First-principles data

1. α-cristobalite SiO2(101) with 4.9 single silanols per nm², reaction O-Y(C5H5)2* + H2O → O-Y(C5H5)(OH)* + CpH (co-reactant's ligand exchange; following O-H* + YCp3 → O-Y(C5H5)2* + CpH; the grafted Y is bonded to one O and one OH of the surface), 1.63 nm² cell: HSE06-D3(BJ)//r²SCAN+rVV10 calculated gap of the thin slab with its surface states (before the step) 4.67 eV, highest occupied level of the slab (before the step, relative to vacuum) -6.02 eV, lowest unoccupied level of the slab (before the step, relative to vacuum) -1.36 eV, calculated gap of the thin slab with its surface states (at the transition state) 4.39 eV, calculated gap of the thin slab with its surface states (after the step, with any gaseous product gone) 4.98 eV, highest occupied level of the slab (after the step, with any gaseous product gone, relative to vacuum) -6.67 eV
2. P on Si's site near the interface of SiO2 on Si3N4, 0.9 Å into the amorphous SiO2 from interface 2, at a site bonded to 1 N + 3 O: hybrid DFT (HSE06) (remark: one site in one model; this method missed its lab check; includes rebonding) mass-weighted displacement ΔQ between the charge states (+1/-1) 10.3 amu^½ Å
3. AlH3 adsorbed on Al-terminated Al3Ta(110) precovered with 17.9 Ta per nm², 1.4 nm² cell: optB88-vdW//rev-vdW-DF2 (remark: the same calculation in rev-vdW-DF2 missed its lab check on clean surfaces; an adsorbed state may be short-lived) adsorption energy (negative if bound) -3.74 eV, change in adsorption energy from the clean surface (positive if weaker) -1.66 eV
4. the reactant complex of the gas-phase oxidative addition Ru(PF3)4 + CH4 → RuH(CH3)(PF3)4, singlet: ωB97M-V//ωB97X-D3(BJ) (remark: not checked against measurements) enthalpy at 298 K relative to the separated reactants -33.1 kJ/mol
5. V_O near the orthorhombic HfO2(100)/amorphous SiO2 interface, 4.4 Å into the amorphous SiO2 from interface 1, at a site bonded to 2 Si, Fermi level at the VBM of orthorhombic HfO2, against O2 molecules: HISS (remark: one site in one model; not converged with the cell's size; not checked against measurements) formation energy (charge +2) -3.53 eV
6. oxygen-assisted abstraction Ru(CH2CHCHCH2)(CO)3* + O* → Ru(CH2CHCHCH)(CO)3* + OH* on Ru(0001) precovered with 10.1 O per nm², 1.59 nm² of surface per periodic cell: harmonic transition-state theory on rev-vdW-DF2 (remark: this method missed its lab check on clean surfaces' barriers; a ligand is bound by another atom than usual; may be too fast, as any rise to the separated fragments isn't counted) log10 of the forward rate constant in s⁻¹ (200 °C, per site at unit coverages) -0.9, log10 of the forward rate constant in s⁻¹ (300 °C, per site at unit coverages) 2.1, log10 of the forward rate constant in s⁻¹ (400 °C, per site at unit coverages) 4.2
7. bare wurtzite ZnO(10-10), ordered monolayer of the carboxylic acid C13H26O2 (R-COOH → RCOO* + H*, R = dodecyl, H* on a surface anion), 4.47 molecules per nm², 3 per cell: BEEF-vdW on rev-vdW-DF2 geometries (remark: not checked against measurements) reaction energy per molecule (from the uncoated surface and the gas, negative if favourable) -2.56 eV
8. a-In-Ga-O (cation ratio In:Ga = 1:2), Ga atom (bonded to 5 O; to 4 O without the defect; 3.85 Å from the defect) at an O vacancy holding one H (charge +1; as H on metal; the missing O was bonded to 3 Ga; nearest metals Ga at 1.7 Å, Ga at 1.9 Å, Ga at 2.2 Å, In at 3.2 Å and Ga at 3.7 Å): LAK on r²SCAN geometries (remark: such values missed their lab check; a learned potential made the glass; includes a lasting rearrangement of the glass) quadrupole coupling C_Q of ⁷¹Ga -15.1 MHz
9. MoI4(ads) → MoI3(ads) + I(ads) on Mo(110) at a CH3 precoverage of 7.1 nm⁻², 1.12 nm² of surface per periodic cell: RPBE//rev-vdW-DF2 (remark: the layer rearranges into a higher form than its reference, and a lower one may exist; an adsorbed state may be short-lived; the reactant is unbound in this method, so this means little) activation barrier from the adsorbed reactant 0.58 eV
10. glassy Y2Si2O7, reaction Si-O + NH3 → Si-NH2 + H-O of one molecule with one Si-O bond, at a 1.64 Å scissile bond chosen as representative, where the attacked silicon has 4 O ligands and the leaving oxygen binds 1 Si and 2 Y at 121° and 128° to the bond: r²SCAN+rVV10 (remark: barely checked against measurements; a learned potential made the glass; other bonds change too; probably about 0.2 eV too low, to judge by coupled cluster on molecules; the search is unsure in glasses with a metal; the highest of 4 saddles; the H passes by way of another atom; a higher saddle may lie on the way) transition-state energy (relative to the free gas and the empty glass) 2.42 eV
11. rutile GeO2 (P42/mnm), N on O's site next to N on O's site, charge 0, spin 1, about C2h symmetry, nucleus: N with 3 Ge at 1.91 to 1.94 Å, part of the defect and with the most spin, mean of 2 alike: r²SCAN on HSE06 geometries (remark: in a test radical the isotropic part was over 25% off the all-electron value) isotropic ¹⁴N hyperfine coupling a 30.1 MHz, axial ¹⁴N hyperfine coupling b (A∥ = a + 2b) 21.0 MHz
12. DB_As (back bonds to two Ga and one In) near the interface of Al2O3 with (110)-oriented In0.5Ga0.5As, 1.0 Å into the In0.5Ga0.5As from interface 1, the upper (110) face of In0.5Ga0.5As against Al2O3, total charge 0, reaction: among the atoms of As• + HF, a step that breaks As-H and forms As-H: DFT (r2SCAN) (remark: one path at one site in one model; a more direct path may be much lower; not checked against measurements) reverse barrier 2.22 eV
13. adsorbed Ir monomer on Ag(111) stretched biaxially by 1.5%: r²SCAN+rVV10 (remark: not checked against measurements; the saddle is unconfirmed; functionals disagree on its spin) hopping diffusion barrier in the easiest direction 0.038 eV
14. surface reaction Rh(acac)2(ads) → Rh(CH3C(O)CHC(CH2)O)(acac)(ads) + H(ads) on Rh(100), acac: acetylacetonate: RPBE//rev-vdW-DF2 activation barrier from the adsorbed reactant 0.24 eV
15. amorphous 2:1:2 indium-gallium-zinc oxide, O atom (neighbours In at 2.05 Å (which has 5 O), In at 2.07 Å (3 O), In at 2.19 Å (5 O); 2.92 Å from the defect) at an O vacancy with one H 3.3 Å away (charge 0; as H on metal; the missing O was bonded to 1 In, 1 Ga and 1 Zn; the metals nearest to the vacant site are In at 1.7 Å, Zn at 2.1 Å, In at 2.2 Å, Ga at 3.4 Å and In at 3.5 Å): HSE06 on r²SCAN geometries (remark: a learned potential made the glass; this form is never the stable one in HSE06) net s spin on the atom (in its PAW sphere) 0.004 electrons, net p spin on the atom (in its PAW sphere) 0.077 electrons
16. aluminum nitride (AlN), O_{N}-Y_{Al} associate, charge -1, C1 but nearly Cs symmetry, atom: the defect's O, with 3 Al and 1 Y as neighbours: DFT (r2SCAN) single-atom (Einstein) wavenumber (stiffest axis, with all other atoms held) 752 cm-1, single-atom (Einstein) wavenumber (middle axis, with all other atoms held) 553 cm-1, single-atom (Einstein) wavenumber (softest axis, with all other atoms held) 474 cm-1
17. reaction RuF5(g) + SiH2Cl2(g) → Ru(SiHCl2)F4(g) + HF(g): ωB97X-D3(BJ) H-F distance (new bond in the second product) 0.93 Å, H-F Mayer bond order (new bond in the second product) 0.97
18. a-Ga-Zn-O (cation ratio Ga:Zn = 1:2), O atom (neighbours Ga at 1.81 Å (which has 4 O), Ga at 1.83 Å (4 O), Zn at 2.01 Å (4 O)), defect-free, melt-quenched sample 3: HSE06 ΔSCF on r²SCAN geometries (remark: not checked against measurements; a learned potential made the glass) core-level O 1s binding-energy shift (relative to its element's mean in the defect-free film) 0.07 eV
19. Ta–N bond scission by HCl(aq) in the TaO(OH)2-NHTaO(OH)2 cluster model of an oxidized Ta nitride surface, 3 extra explicit H2O, [preassociated etchant] = 1 M, via initial coordination of the entering group to the metal: LC-ωPBE-D3(BJ)/SMD//B3LYP-D4 (remark: this method missed its lab check; includes the metal's uptake of water; the metal may hold too few waters; forms with a further bridge, which can be much lower, were left out) Gibbs energy of the reactant complex relative to the separated reactants (25 °C) -128.9 kJ/mol, Gibbs energy of the first transition state relative to the separated reactants (Ta-Cl forms, 25 °C) -116.4 kJ/mol, Gibbs energy of the intermediate relative to the separated reactants (with the bond whole and a new group other than water on the metal, 25 °C) -144.9 kJ/mol, Gibbs energy of the second transition state relative to the separated reactants (Ta-N breaks and H transfer, 25 °C) -93.9 kJ/mol, Gibbs energy of the product complex relative to the separated reactants (25 °C) -193.7 kJ/mol
20. hydroxylated m-HfO2(-111) with terminal and bridging OH coverages of 2.3 and 2.3 nm⁻², Cl atom (bonded to Ta, and to Hf of the surface; Cl-Ta 2.48 Å, Cl-surface Hf 2.62 Å) of intact adsorbed TaCl5, surface coverage 0.76 nm⁻²: r²SCAN ΔSCF on r²SCAN+rVV10 geometries (remark: not checked against measurements; a bond of the surface opens) core-level Cl 2p3/2 binding-energy shift (relative to Cl bonded to Ta in gaseous TaCl5, a mean over 5 such atoms) -1.74 eV, initial-state part of the Cl 2p3/2 shift (relative to Cl bonded to Ta in gaseous TaCl5, a mean over 5 such atoms) -0.66 eV, final-state (screening) part of the Cl 2p3/2 shift (relative to Cl bonded to Ta in gaseous TaCl5, a mean over 5 such atoms) -1.08 eV
21. amorphous 1:2:1 indium-gallium-zinc oxide, O atom (bonded to 1 In, 1 Ga and 1 Zn; 1.65 Å from the defect) at interstitial H (charge +1; as a hydroxyl; nearest metals Ga at 2.4 Å, Ga at 2.4 Å, Zn at 2.6 Å, Zn at 2.7 Å and In at 2.8 Å): LAK on r²SCAN geometries (remark: such values missed their lab check; a learned potential made the glass) quadrupole coupling C_Q of ¹⁷O 3.34 MHz
22. RuO4 on Si(111) terminated by one Cl atom per surface Si atom, adsorbed without dissociation, 0.87/nm²: ωB97M-V//r²SCAN+rVV10 (remark: not checked against measurements; at best metastable, as a reacted form is lower in r2SCAN+rVV10) adsorption energy (negative if bound) -0.26 eV
23. amorphous Ga-Zn oxide (Ga:Zn = 1:1), O atom (bonded to 1 Ga and 3 Zn; 2.91 Å from the defect) at an O vacancy (charge 0; the missing O was bonded to 1 Ga and 3 Zn; nearest metals Zn at 1.6 Å, Ga at 1.6 Å, Zn at 1.8 Å, Ga at 3.0 Å and Zn at 3.0 Å): LAK on r²SCAN geometries (remark: such values missed their lab check; a learned potential made the glass) quadrupole coupling C_Q of ¹⁷O 2.35 MHz
24. SiH3N(CH2)(CH3) + OH abstraction channel of the gas-phase O + SiH3N(CH3)2 reaction: transition-state theory with Eckart tunneling on PW6B95-D3(BJ)//ωB97X-D3(BJ) log10 of the rate constant in cm³ molecule⁻¹ s⁻¹ (100 °C, high-pressure limit) -9.6, log10 of the rate constant in cm³ molecule⁻¹ s⁻¹ (200 °C, high-pressure limit) -9.9, log10 of the rate constant in cm³ molecule⁻¹ s⁻¹ (300 °C, high-pressure limit) -10.2, log10 of the rate constant in cm³ molecule⁻¹ s⁻¹ (400 °C, high-pressure limit) -10.4